Cu$_2$NiTiO$_4$ (space group P2/m, #10) / r2SCAN+U / modulus of rigidity 53 GPa / E-modulus 142 GPa
ordered Cs$_{1.5}$K$_{0.5}$ReN$_3$ (space group C2/m, #12) / DFT-r2SCAN / modulus of rigidity 15 GPa / E-modulus 37 GPa
Hf2As3 (space group P4/nmm) / r2SCAN+rVV10 / modulus of rigidity 66 GPa / E-modulus 160 GPa
LiPtIn2 (space group Fm-3m) / r2SCAN+rVV10 / modulus of rigidity 35 GPa / E-modulus 96 GPa
HgGaAlGeAs$_4$ (space group P222, #16) / DFT-r2SCAN / modulus of rigidity 36 GPa / E-modulus 90 GPa
PdBi (space group P6$_3$/mmc, #194) / r2SCAN+rVV10 / modulus of rigidity 27 GPa / E-modulus 74 GPa
MgTiTeO$_6$ (space group P4$_2$nm, #102) / r2SCAN+U / modulus of rigidity 103 GPa / E-modulus 261 GPa
Pb3Cu2O4 (space group Im-3m) / r2SCAN+U / modulus of rigidity 6.8 GPa / E-modulus 19.1 GPa
LiTlS2 (space group I-42d) / r2SCAN+rVV10 / modulus of rigidity 15 GPa / E-modulus 39 GPa
GaSbO$_4$ (space group Cmmm, #65) / DFT-r2SCAN / modulus of rigidity 108 GPa / E-modulus 276 GPa
DyLu$_3$Hg$_4$ (space group Im$\bar{3}$m, #229) / DFT-PBEsol / modulus of rigidity 27 GPa / E-modulus 73 GPa
NaLuF$_4$ (space group Pnma, #62) / DFT-r2SCAN / modulus of rigidity 43 GPa / E-modulus 111 GPa